First-principles data

Compound, Symmetry, Method, Remark, Result
BiCuInSe4, P63/mmc, r2SCAN+rVV10, -, average volume per atom 24.9 Å³/atom
triclinic IrSbTe4, "P1, No. 1", r2SCAN+rVV10, -, average volume per atom 30.0 Å³/atom
V2MoO5, Cc, r2SCAN+U, the magnetic order is undecided, net magnetization 0.25 μB/atom
trigonal Bi4As2S3, "P-3m1, No. 164", r2SCAN+rVV10, -, theoretical minimum direct band gap 0.94 eV
tetragonal Nb2V5Cu3, "P4/mmm, No. 123", r2SCAN, -, heat of formation 0.05 eV atom⁻¹
tetragonal HfNbCu2, "P4mm, No. 99", r2SCAN, the magnetic order is undecided, net magnetization 0.02 μB/atom
orthorhombic ordered Ge0.4Si0.6Se, "Pnma, No. 62", r2SCAN+rVV10, -, theoretical minimum direct band gap 0.60 eV
triclinic Zn2GeO3, "P-1, No. 2", r2SCAN, -, mass per unit volume 5.08 g/cm3; E_compound − E_competing phases 54 meV per atom; cohesive energy (E_coh) 4.07 eV atom⁻¹
trigonal LiBe2AlO4, "P3m1, No. 156", r2SCAN, -, average volume per atom 7.5 Å³/atom
orthorhombic Sr2SnC3, "Pmmm, No. 47", r2SCAN+rVV10, -, net magnetization 0.00 μB/atom
Co3Cu5, P-3m1, r2SCAN, -, bulk elastic modulus 181 GPa
trigonal Sc7Si3, "P312, No. 149", r2SCAN, the magnetic order is undecided, maximum local moment m_max 0.29 Bohr magnetons; saturation magnetization 0.02 T; absolute spin polarisation at the Fermi level 3 %